Au2ZrGa in Fm-3m, cubic was studied in DFT (r2SCAN), where its states at the Fermi level per eV per atom of its element (Au 5d) equals 0.063, its states at the Fermi level per eV per atom of its element (Zr 4d) equals 0.58, its states at the Fermi level per eV per atom of its element (Ga 4s) equals 0.060 and its states at the Fermi level per eV per atom of its element (Ga 4p) equals 0.23.